DFT results

With MACE-MPA-0 (machine-learned potential), we obtain for LaMn2Ag3 [P6/mmm] (remark: without LO-TO splitting) a top optical phonon of 214 cm⁻¹.

Calculations on TiNbO4 [P-4m2] with DFT (PBEsol) yield a net moment of 0.1 μB per atom.

Calculations on alpha-Zn3P2 (under biaxial strain of +2% in the (001) plane) with DFT (PBEsol) yield a strain normal to the (001) plane of -2.153 %.

Calculations on zinc-blende AlP [F-43m] with DFT (PBE) yield a volume of 21 Å³ per atom.

With DFT (PBE), we obtain for Mg6CdZnO8 [P4/mmm] (+1.5% biaxial strain in the (001) plane, other dimensions held) an energy relative to the unstrained cell of 4.419 meV/atom and a mean in-plane stress, positive in tension of 4.694 GPa.

Calculations on a two-dimensional structure of InS (constrained to the InSe lattice) with PW91 yield an ionization potential of 6.2 eV.

With DFT (PBE), we obtain for In2ScYN4 [Cm] a density of 6.639 g/cm³ and a mean distance to the nearest neighbour of 2.307 Å.

Calculations on a two-dimensional structure of HfZrSe2Te2 (constrained to the ZrTiSe2Te2 lattice) with hybrid DFT (HSE06) yield a calculated band gap of 0.0 eV.